First-principles data

PBEsol gives GdGa (space group No. 63) a computed band gap of 0.0 eV.